{"compound": "monoclinic SrPbCdO2Br2", "space_group": "No. 8", "method": "r2SCAN meta-GGA", "mean Bader basin volume (Sr) [Å³]": 18.7, "mean Bader basin volume (Pb) [Å³]": 25.1, "mean Bader basin volume (Cd) [Å³]": 17.1, "mean Bader basin volume (O) [Å³]": 15.2, "mean Bader basin volume (Br) [Å³]": 35.7}
{"compound": "trigonal Ti2Rh3Ga", "space_group": "No. 164", "method": "r2SCAN meta-GGA", "mean Bader basin volume (Ti) [Å³]": 9.3, "mean Bader basin volume (Rh) [Å³]": 18.4, "mean Bader basin volume (Ga) [Å³]": 11.9}
{"compound": "MgMnGa2", "space_group": "P4/mmm", "method": "r2SCAN meta-GGA", "mean Bader basin volume (Mg) [Å³]": 6.4, "mean Bader basin volume (Mn) [Å³]": 13.1, "mean Bader basin volume (Ga) [Å³]": 22.7}
{"compound": "monoclinic Sr3Ir2O7", "space_group": "No. 13", "method": "r2SCAN meta-GGA", "mean Bader basin volume (Sr) [Å³]": 16.1, "mean Bader basin volume (Ir) [Å³]": 11.9, "mean Bader basin volume (O) [Å³]": 12.4}
{"compound": "tetragonal La5Ni2Au", "space_group": "No. 140", "method": "r2SCAN meta-GGA", "mean Bader basin volume (La) [Å³]": 26.4, "mean Bader basin volume (Ni) [Å³]": 23.7, "mean Bader basin volume (Au) [Å³]": 35.8}
{"compound": "rhombohedral HgUBr3", "space_group": "No. 148", "method": "r2SCAN+rVV10", "mean Bader basin volume (Hg) [Å³]": 39.4, "mean Bader basin volume (U) [Å³]": 22.4, "mean Bader basin volume (Br) [Å³]": 38.0}
{"compound": "monoclinic C16H10O4", "space_group": "No. 14", "method": "r2SCAN+rVV10", "mean Bader basin volume (C) [Å³]": 10.6, "mean Bader basin volume (H) [Å³]": 6.1, "mean Bader basin volume (O) [Å³]": 14.0}
{"compound": "monoclinic Cs3AlO3", "space_group": "No. 14", "method": "r2SCAN meta-GGA", "mean Bader basin volume (Cs) [Å³]": 35.1, "mean Bader basin volume (Al) [Å³]": 3.6, "mean Bader basin volume (O) [Å³]": 18.9}
{"compound": "monoclinic VNi2Pd6", "space_group": "No. 12", "method": "r2SCAN meta-GGA", "mean Bader basin volume (V) [Å³]": 9.7, "mean Bader basin volume (Ni) [Å³]": 11.5, "mean Bader basin volume (Pd) [Å³]": 15.3}
{"compound": "Y7Ni16", "space_group": "I-42m", "method": "r2SCAN meta-GGA", "mean Bader basin volume (Y) [Å³]": 14.8, "mean Bader basin volume (Ni) [Å³]": 15.6}
{"compound": "tetragonal Ba2Pd4SnGe3", "space_group": "No. 115", "method": "r2SCAN meta-GGA", "mean Bader basin volume (Ba) [Å³]": 24.7, "mean Bader basin volume (Pd) [Å³]": 21.9, "mean Bader basin volume (Sn) [Å³]": 22.2, "mean Bader basin volume (Ge) [Å³]": 19.9}
{"compound": "YZr2Ru", "space_group": "Immm", "method": "r2SCAN meta-GGA", "mean Bader basin volume (Y) [Å³]": 16.5, "mean Bader basin volume (Zr) [Å³]": 21.4, "mean Bader basin volume (Ru) [Å³]": 29.3}
{"compound": "Ba5SrMg4", "space_group": "P4/mmm", "method": "r2SCAN meta-GGA", "mean Bader basin volume (Ba) [Å³]": 39.2, "mean Bader basin volume (Sr) [Å³]": 66.6, "mean Bader basin volume (Mg) [Å³]": 49.4}
{"compound": "tetragonal Ti5NbIr2", "space_group": "No. 115", "method": "r2SCAN meta-GGA", "mean Bader basin volume (Ti) [Å³]": 11.2, "mean Bader basin volume (Nb) [Å³]": 16.5, "mean Bader basin volume (Ir) [Å³]": 27.1}
{"compound": "tetragonal CuFeRhS4", "space_group": "No. 91", "method": "r2SCAN meta-GGA", "mean Bader basin volume (Cu) [Å³]": 13.6, "mean Bader basin volume (Fe) [Å³]": 9.1, "mean Bader basin volume (Rh) [Å³]": 13.7, "mean Bader basin volume (S) [Å³]": 19.5}
{"compound": "cubic Cs6OTe2", "space_group": "No. 225", "method": "r2SCAN+rVV10", "mean Bader basin volume (Cs) [Å³]": 38.4, "mean Bader basin volume (O) [Å³]": 16.8, "mean Bader basin volume (Te) [Å³]": 61.4}
{"compound": "C8H6BrN3O2", "space_group": "P-1", "method": "r2SCAN+rVV10", "mean Bader basin volume (C) [Å³]": 8.0, "mean Bader basin volume (H) [Å³]": 5.6, "mean Bader basin volume (O) [Å³]": 18.2, "mean Bader basin volume (N) [Å³]": 13.1, "mean Bader basin volume (Br) [Å³]": 35.5}
{"compound": "orthorhombic BaW3O9", "space_group": "No. 51", "method": "r2SCAN+U", "mean Bader basin volume (Ba) [Å³]": 23.2, "mean Bader basin volume (W) [Å³]": 9.4, "mean Bader basin volume (O) [Å³]": 14.2}
{"compound": "monoclinic CaVMoO6", "space_group": "No. 9", "method": "r2SCAN+U", "mean Bader basin volume (Ca) [Å³]": 12.2, "mean Bader basin volume (V) [Å³]": 7.0, "mean Bader basin volume (Mo) [Å³]": 8.6, "mean Bader basin volume (O) [Å³]": 14.1}
{"compound": "TaV", "space_group": "Cmcm", "method": "r2SCAN meta-GGA", "mean Bader basin volume (Ta) [Å³]": 18.6, "mean Bader basin volume (V) [Å³]": 13.1}
{"compound": "SrInBi4", "space_group": "Cmcm", "method": "r2SCAN+rVV10", "mean Bader basin volume (Sr) [Å³]": 21.5, "mean Bader basin volume (In) [Å³]": 29.8, "mean Bader basin volume (Bi) [Å³]": 36.6}
{"compound": "orthorhombic CaIn2Se4", "space_group": "No. 63", "method": "r2SCAN+rVV10", "mean Bader basin volume (Ca) [Å³]": 14.1, "mean Bader basin volume (In) [Å³]": 16.9, "mean Bader basin volume (Se) [Å³]": 31.2}
{"compound": "orthorhombic MnSO3·3H2O", "space_group": "No. 19", "method": "r2SCAN+U+rVV10", "mean Bader basin volume (Mn) [Å³]": 10.2, "mean Bader basin volume (H) [Å³]": 1.6, "mean Bader basin volume (S) [Å³]": 11.1, "mean Bader basin volume (O) [Å³]": 15.8}
{"compound": "monoclinic K3Au3Cl8", "space_group": "No. 15", "method": "r2SCAN+rVV10", "mean Bader basin volume (K) [Å³]": 22.2, "mean Bader basin volume (Au) [Å³]": 21.6, "mean Bader basin volume (Cl) [Å³]": 29.6}